First-principles data

We ran HSE06 + SOC on hole carriers in BaMgBiF (P4/nmm, No. 129) and found that its maximum PF/τ at 300 K with a Seebeck coefficient of at least 100 μV/K in magnitude is 5.3 ×10¹⁰ W/(m K² s), its maximum PF/τ at 600 K with a Seebeck coefficient of at least 100 μV/K in magnitude is 10 ×10¹⁰ W/(m K² s) and its maximum PF/τ at 900 K with a Seebeck coefficient of at least 100 μV/K in magnitude is 28 ×10¹⁰ W/(m K² s).

When mobile electrons in Ba2CaUO6 (P21/c, No. 14) is calculated with r2SCAN + SOC (remark: The electrons are so heavy that they may hop rather than move in bands, which the calculation assumes), the peak thermoelectric power factor per relaxation time at 300 K is 0.19 ×10¹⁰ W/(m K² s), the peak thermoelectric power factor per relaxation time at 600 K is 0.096 ×10¹⁰ W/(m K² s) and the peak thermoelectric power factor per relaxation time at 900 K is 0.065 ×10¹⁰ W/(m K² s).